First-principles data

When a (11-20)-oriented surface of cadmium copper sulfide CdCuS2 (P3m1) (film 5.7 angstroms in thickness) is calculated with DFT (PBE), the vacuum work function is 5.59 eV.